ZrB$_{2}$ (zirconium diboride) (P6/mmm), added In atom, occupying a B site after displacing its B atom by r²SCAN -> local magnetic moment on In 0 μ_B, trace of the relaxation volume tensor 31.6 Å³, shortest indium-boron distance 2.12 Å, shortest indium-zirconium distance 2.68 Å